{"compound": "Nb2TiBi2Ba2O12", "space_group": "R-3m, #166", "method": "r²SCAN with the gap of HSE06, with independent particles", "highest principal refractive index at 450 nm": 2.42}